At the rev-vdW-DF2 level, OH adsorbed on Si-terminated Mo3Si(110) precovered with 14.8 Si per nm² (1.35 nm² cell) (remark: the layer has a lower arrangement that the search missed) shows a shortest O–Si bond length between adsorbate and surface of 1.65 Å and a d(O–H) in the adsorbate of 0.97 Å.